formula  symmetry  theory  result
Nb₄AlC₂As  P6̄m2  PBEsol  softest optical mode frequency at q = 0 (negative if unstable) 100.3 cm^-1; ab-plane electron-phonon resistivity at 300 K 15.44 μΩ cm; ρ_c (phonon-limited, 300 K) 72.73 μΩ cm; EPC constant λ 0.364; electron mean free path (EMFP) at 300 K 7.548 nm
LiC₂S₂  C2/m  r2SCAN  static ε_r 8.7
La₂AsTe  C2/m  r2SCAN  V/N 32.0 Å^3/atom
SrCuAs  P-6m2  r²SCAN+D3(BJ)  calculated E_g 0.00 eV